First-principles data

At the transition-state theory on r²SCAN+rVV10 (no better than guessing on published processes) level, the initial uptake of HfCl4 after the inhibitor diethyl disulfide (100 Pa; a layer with a one-molecule gap in each cell wherever it stays) on bare W(110) vs. a-SiO2 (4.1 OH/nm²) (gas-phase precursor at a pressure of 10 Pa) (remark: this method missed its lab check on sticking probabilities; first steps on ideal surfaces, not a film's selectivity; one patch of a glass that a learned potential made; the slab has a lower form; this approach missed its lab check on selectivity; uptake on W(110) is rough) shows a log10 of the ratio of the uptake rate on W(110) to that on SiO2 at 150 °C of 0.0, a log10 of the ratio of the uptake rate on W(110) to that on SiO2 at 250 °C of -0.1 and a log10 of the ratio of the uptake rate on W(110) to that on SiO2 at 350 °C of -0.5.